{"compound": "TiPd4Zn5", "space_group": "P4/mmm", "method": "r2SCAN", "nearest neighbours (Pd–Zn) [Å]": 2.61, "nearest neighbours (Ti–Zn) [Å]": 2.75}
{"compound": "Ca3LuSb3", "space_group": "Cc", "method": "r²SCAN+rVV10", "nearest neighbours (Lu–Sb) [Å]": 3.04, "nearest neighbours (Ca–Sb) [Å]": 3.09}
{"compound": "YAlSe3", "space_group": "Pm", "method": "r²SCAN+rVV10", "nearest neighbours (Al–Se) [Å]": 2.35, "nearest neighbours (Y–Se) [Å]": 2.80}
{"compound": "Au8Zn2Sb", "space_group": "C2/m", "method": "r2SCAN", "nearest neighbours (Au–Zn) [Å]": 2.65, "nearest neighbours (Au–Sb) [Å]": 2.89}
{"compound": "LiSb3O4Br2", "space_group": "Amm2", "method": "r2SCAN", "nearest neighbours (Li–O) [Å]": 2.10, "nearest neighbours (Sb–O) [Å]": 2.15, "nearest neighbours (Sb–Br) [Å]": 3.29}
{"compound": "NiPtGa", "space_group": "P63/mmc", "method": "r2SCAN", "nearest neighbours (Ni–Ga) [Å]": 2.37, "nearest neighbours (Pt–Pt) [Å]": 2.71}
{"compound": "La5Tl3", "space_group": "I4/mcm", "method": "r2SCAN", "nearest neighbours (La–La) [Å]": 3.22, "nearest neighbours (Tl–Tl) [Å]": 3.22, "nearest neighbours (La–Tl) [Å]": 3.32}
{"compound": "Y6IrIn2", "space_group": "Amm2", "method": "r2SCAN", "nearest neighbours (Y–Ir) [Å]": 2.82, "nearest neighbours (Y–In) [Å]": 3.27}